Simulation summary

[ωB97X-D3(BJ)] gaseous Pd(allyl)2⁻, doublet, anion of: bis(allyl)palladium (remark: the ion is at best metastable): stockholder (Hirshfeld) charge on Pd = 0.44 e, Hirshfeld charge on each allyl ligand = -0.72 e, Hirshfeld spin on Pd = 0.35, lowest Hirshfeld spin population on one allyl ligand = 0.25, highest Hirshfeld spin population on one allyl ligand = 0.4
[ωB97X-D3(BJ)] gaseous Pd(CO)3⁻, doublet, anion of: tricarbonylpalladium: stockholder (Hirshfeld) charge on Pd = 0.23 e, Hirshfeld fragment charge of each CO ligand = -0.41 e, Hirshfeld spin on Pd = 0.12, Hirshfeld spin density on each carbonyl ligand = 0.29
[ωB97X-D3(BJ)] gaseous PdOCl⁺, triplet, cation of: chlorooxopalladium: stockholder (Hirshfeld) charge on Pd = 0.81 e, stockholder (Hirshfeld) charge on O = -0.01 e, stockholder (Hirshfeld) charge on Cl = 0.19 e, Hirshfeld spin on Pd = 1.25, Hirshfeld spin on O = 1.59, Hirshfeld spin on Cl = -0.84
[ωB97X-D3(BJ)] gaseous PdH2⁺, doublet, rearranged, cation of: palladium dihydride: stockholder (Hirshfeld) charge on Pd = 0.86 e, partial charge per H atom (Hirshfeld) = 0.07 e, Hirshfeld spin on Pd = 0.94, Hirshfeld atomic spin population of each H = 0.03